According to r2SCAN+U, monoclinic MnOsSb2O6 (space group P2_1/c) has a magnetization M of 0.30 μB per atom.

According to r2SCAN, monoclinic CdTi(PO4)2 (space group C2/m) has a formation energy from the elements of -2.51 eV per atom.